{"compound": "rhombohedral Al5PAsSb3", "space_group": "R3m", "method": "PET-OMat-S (machine-learned potential)", "shear modulus (VRH average) [GPa]": 31.55, "aggregate Young's modulus Y (VRH) [GPa]": 79.63, "single-crystal elastic constant C11 [GPa]": 101.6, "single-crystal elastic constant C12 [GPa]": 34.80, "single-crystal elastic constant C13 [GPa]": 28.38, "single-crystal elastic constant C33 [GPa]": 115.9}
{"compound": "orthorhombic CuAgCr2Ti2S8", "space_group": "Imm2", "system": "+2% uniaxial deformation along [100]", "method": "CHGNet 0.3.0 (machine-learned potential)", "strain energy per atom [meV per atom]": 1.530, "tension-positive uniaxial stress [GPa]": 1.266}